First-principles data

Within r2SCAN+U+rVV10, Mn(OH)3 (P1) is found to have a maximum atomic magnetic moment μ_max of 3.32 μ_B, a Js of 0.00 T and an E(lowest non-FM order) − E(FM) of -13 meV per magnetic atom. Within r2SCAN+rVV10, BePdF6 (P-1) is found to have a density ρ of 4.26 g/cm^3 and an energy relative to competing phases of 36 meV/atom. Within r²SCAN, Pt5Cu4Sb (P-1) is found to have a density ρ of 15.66 g/cm^3, an atomization energy per atom of 4.87 eV/atom and a total density of states (TDOS) at EF of 0.371 per eV per atom. Within r²SCAN, K3Pb2F11 (I4/mmm) is found to have a magnetization M of 0.00 μB/atom.